We ran one-shot HSE06 on r2SCAN+rVV10 orbitals and geometries on a freestanding rutile-type GeO2 (P42/mnm) nanosheet with (110) faces and a thickness of 6 cation layers (1 Hf_Ge in a bare 2×1 cell of 36 Å², dopants in the first subsurface cation layer) (remark: not checked against measurements; the k-mesh can miss a band edge) and found that its ionisation potential of the dopant-side surface is 9.02 eV, its VBM depth below the far-side vacuum level is 9.09 eV, its χ (dopant-side surface) is 5.66 eV, its χ (surface far from the dopants) is 5.73 eV and its calculated E_gap (counting any surface states) is 3.4 eV. We ran HSE06 hybrid DFT on a Nb_{Hf}-H_{i} pair in monoclinic hafnium oxide (P21/c, #14) (charge -1, spin 1/2, about C1 symmetry, nucleus: Nb with 1 H at 1.76 Å and 7 O at 2.08 to 2.32 Å, part of the defect and with the most spin) and found that its Voronoi spin population of the atom is 0.793 electrons, its N_s↑ − N_s↓ in the atom's PAW sphere is 0.005 electrons, its spin-up minus spin-down p occupation in the atom's PAW sphere is 0.006 electrons and its d-orbital spin population in the atom's PAW sphere is 0.781 electrons. When interstitial H paired with Ti substituting for Al in aluminum (Fm-3m, #225) (108-atom host supercell) is calculated with PBEsol on rescaled r2SCAN geometries (remark: not checked against measurements), the E_b of the most stable configuration found (E_b > 0 for attraction) is 0.359 eV. We ran r2SCAN meta-GGA on polar orthorhombic (Pca21) Hf0.5Zr0.5O2 with Zn on 3.12% of the cation sites and W on 3.12% of the cation sites (stress-free, one quasi-random Hf15Zr15ZnWO64 cell, uniform polarization reversal with the polar and spacer layers swapping roles) (remark: the same calculation in r2SCAN+rVV10 missed its lab check; another path to the same state is lower; real films switch at far lower fields) and found that its theoretical intrinsic coercivity from the steepest slope of the polarization-reversal path, forward is 12.1 MV/cm and its homogeneous-switching coercive field from the path's steepest slope, backward is 9.7 MV/cm.